Simulation summary

K$_{2}$NiRh$_{2}$Se$_{6}$ (No. 12) by r2SCAN => effective mass of electrons along the crystallographic b axis 0.50 m_0, electron mass 6° off the a-axis 0.69 m_0, electron mass 6° off the ab-plane normal 1.1 m_0
Na2MgGeSe4 (I-42m) by r2SCAN => electron effective mass in the ab plane 0.49 m_0, electron mass parallel to the c-axis 0.52 m_0
Na$_{2}$PuBr$_{6}$ (No. 58) by r²SCAN+rVV10 => effective mass of electrons along the crystallographic b axis 9.6 m_0
Ca$_{3}$Sn$_{2}$O$_{7}$ (No. 36) by r2SCAN => electron mass parallel to the c-axis 0.40 m_0, effective mass of electrons along the crystallographic b axis 0.43 m_0, electron mass parallel to the a-axis 0.58 m_0